DFT results

With r²SCAN with the RPA's correction, we obtain for a neutral missing N atom (v_N) in Ti2Sc3N4 (C2/m) a RPA-corrected vacancy formation energy of the most electronegative element of 4.33 eV.

Calculations on Zn5MoZr6 (Cmmm) with r²SCAN, from the optical spectrum yield a plasma frequency of the Drude term of 2.54 eV.

With r2SCAN, we obtain for ScPtAl (Pnma) a ΔEf of -1.23 eV per atom.

Calculations on La4O (Pm-3m) with r2SCAN yield a shear modulus of 23 GPa and an elastic modulus (E) of 58 GPa.

With r²SCAN0, we obtain for Mg2SrO3 (Cmc21) a ΔEf of -2.86 eV per atom.

With r2SCAN, we obtain for Au (Fm-3m) a charge-current spin polarization Pj (majority spin positive) of 0.00 %, a minimum plasma energy ħω_p over all directions of 9.15 eV, a maximum plasma frequency over all directions of 9.15 eV, a resistivity × mean free path (ρλ) of 8.5 10⁻¹⁶ Ω m², a resistivity–mean free path product along the most favorable axis of 8.5 10⁻¹⁶ Ω m² and a ρ × λ (worst-case axis) of 8.5 10⁻¹⁶ Ω m².

Calculations on a (011)-oriented PdRhB surface (Fdd2) with r2SCAN yield a surface energy of 2.01 J m-2.

Calculations on FeSi-type OsSi with HSE06 with spin-orbit coupling where it matters, at 300 K yield a HSE06 electron DOS mass of 3.79 m0.

With r2SCAN, we obtain for Cu2ZnGa (Fm-3m) a mean atomic volume of 12.7 Å³/atom.

Calculations on Sc4N3 (R-3m) with r2SCAN yield a theoretical density of 3.94 g/cm3, a signed distance to the hull of all other phases (positive above) of 12 meV/atom, an atomisation energy per atom of 6.23 eV per atom and an electronic density of states at the Fermi level N(EF) of 0.25 per eV per atom.

With r²SCAN+rVV10, we obtain for VTaC (P3m1) a plasma frequency anisotropy ωp,mid/ωp,max along the principal axes of 0.92, a solar absorptance of a flat surface of 44 %, a visible light transmittance of a film 10 nm thick of 20 %, a quasi-static Q_LSPR (−ε1/ε2) at 633 nm of 0.00, a R(633 nm) of 52 % and a ΔR between polarizations at 633 nm of 5 points.

Calculations on Mo4InO6 (P4/mbm) with r2SCAN yield a shear modulus of 72 GPa and an elastic modulus (E) of 189 GPa.